* H-terminated Ge(100)-(2×1) (one H per dimer atom), surface Ge atom (bonded to 3 Ge, and to Ru of the adsorbate; 1.2 Å below the adsorbate-free surface's top heavy atom; one of 2 alike) beside reacted RuO4 (split into GeHO3Ru (with GeH from the slab, on Ge) and O (on Ge)), adsorbate coverage of 0.78 per nm²: HSE06 ΔSCF on r2SCAN+rVV10 geometries (remark: its lab check passed, but had no case like this; a 3p hole stands in for the 3d one; other products may be lower) core-level Ge 3d5/2 binding energy (from the vacuum level of the adsorbate-free surface, calibrated to one measured line) 33.75 eV, core-level Ge 3d5/2 binding-energy shift (relative to the substrate's own line) 0.04 eV
* bare Si0.5Ge0.5(100), with buckled dimers (p(2×2)), surface Ge atom (bonded to 2 Si and Ge, and to S of the adsorbate; 0.5 Å below the adsorbate-free surface's top heavy atom) beside reacted SF6 (split into F3S (on Ge), F (on Ge) and 2 × F (on Si)), coverage 0.82 per nm²: PBEsol ΔSCF on r2SCAN+rVV10 geometries (remark: its lab check passed, but had no case like this; one random arrangement of the alloy; a 3p hole stands in for the 3d one; other products may be lower) core-level Ge 3d5/2 binding energy (from the vacuum level of the adsorbate-free surface, calibrated to one measured line) 34.38 eV, core-level Ge 3d5/2 binding-energy shift (relative to the substrate's own line) 0.45 eV